Calculated properties

When HScO2 (Pa-3) is calculated with PET-OMat-S+D3(BJ) (machine-learned potential), the shear modulus (Hill average) is 84.17 GPa, the Young's modulus (Hill average) is 217.2 GPa, the elastic constant C11 is 295.4 GPa, the elastic constant C12 is 110.7 GPa, the elastic constant C44 is 79.11 GPa and the Poisson's ratio (Hill average) is 0.290.